First-principles data

[HSE06] Na2Mg2SbAs (P4mm), 1 + 1 superlattice: volume = 25.1 Å³/atom
[BLYP] lithium calcium arsenide LiCaAs (P4/nmm): volume = 29.5 Å³/atom